Formula, Space group, Theory, Heat of formation [eV atom⁻¹]
Ca2GaBiSb, Pmmn, r2SCAN+rVV10, -0.76
Mg8NiIn5, I-4, DFT (r2SCAN), -0.06
Ca2Ir3Ga5, Ibam, DFT (r2SCAN), -0.67
Na2PdO2, Immm, DFT (r2SCAN), -1.24
LaMg3Pt2, Immm, DFT (r2SCAN), -0.78
CsIn4Cl5, C2/m, r2SCAN+rVV10, -1.19
Ti4CuN2, Cmcm, DFT (r2SCAN), -1.25
CrPd15Sb4, P4/mmm, DFT (r2SCAN), -0.33
LiPaAsO, P4/nmm, DFT (r2SCAN), -2.08
Co2MnO6, P-1, r2SCAN+U+rVV10, -1.12
InSb3, P4/nmm, r2SCAN+rVV10, -0.03
SrIrGe, P213, DFT (r2SCAN), -0.66